formula & space group & method & formation energy [eV/atom] \\
\hline
VOCl$_{2}$Br & C2/m & rVV10 & -1.5 \\